Simulation summary

Formula & Case & Theory & Remark & ¹⁷O quadrupolar coupling constant C_Q [MHz] & η (EFG) \\
\hline
a-InGaZnO$_{4}$ obtained at a quenching rate of 3 K ps⁻¹ & O atom (bonded to 1 In and 3 Zn; 3.75 Å from the defect) at an O vacancy holding two H (charge 0; as two H on metals; the missing O was bonded to 3 In and 1 Zn; nearest metals Zn at 1.9 Å, In at 2.2 Å, In at 2.2 Å, In at 2.3 Å and Ga at 3.1 Å) & r2SCAN meta-GGA & such values missed their lab check; a learned potential made the glass & -2.17 & 0.21 \\